Computed values

With PBEsol, we obtain for interstitial H at the Σ9 (221)[1-10] symmetric tilt grain boundary in diamond-cubic Si (q = -1, 1 solute atom per 1.33 nm²) (remark: not checked against measurements; no finite-size charge correction; its zero is rough, as the thin grains aren't like the bulk) a solute trapping energy at the most stable trap site relative to an interstitial site in bulk Si, negative if trapped of -0.14 eV.